Simulation summary

[r2SCAN+rVV10] monoclinic BiK3Tb2Te6 in C2/m, No. 12: m_h* along a = 1.4 m_0, hole effective mass along b = 1.4 m_0, effective hole mass along the ab-plane normal = 3.9 m_0